At the r2SCAN on HSE06 geometries level, Co in an interstitial position in GaAs (gallium(III) arsenide) (charge +1, spin 1, about Td symmetry, nucleus: Ga with 4 As at 2.45 to 2.47 Å, 4.71 Å from the atom with the most spin, mean of 12 alike) (remark: the isotropic part lacks core polarization; in a test radical the isotropic part was over 25% off the all-electron value) shows an A_iso(⁶⁹Ga) of 11.3 MHz and an axial hyperfine coupling constant b of ⁶⁹Ga (with A∥ = a + 2b) of 0.94 MHz.
At the PBEsol on HSE06 geometries level, As on N's site next to Zn on Ga's site in wurtzite GaN (P63mc) (charge 0, spin 1/2, about Cs symmetry, nucleus: Ga with 3 N at 1.92 to 1.93 Å and 1 As at 2.29 Å, 2.29 Å from the atom with the most spin) (remark: the isotropic part lacks core polarization) shows an A_iso(⁶⁹Ga) of -28.3 MHz and an axial hyperfine coupling constant b of ⁶⁹Ga (with A∥ = a + 2b) of 2.92 MHz.
At the PBEsol on HSE06 geometries level, Be replacing Ga neighboring In replacing Ga in beta-gallia (C2/m) (charge 0, spin 1/2, on the Ga site with 4 O at a mean 1.84 Å and the Ga site with 6 O at a mean 2.00 Å, about C1 symmetry, nucleus: Ga with 6 O at 1.91 to 2.10 Å, 2.1 Å from the atom with the most spin) (remark: the isotropic part lacks core polarization) shows an A_iso(⁶⁹Ga) of -44.3 MHz and an axial hyperfine coupling constant b of ⁶⁹Ga (with A∥ = a + 2b) of -0.75 MHz.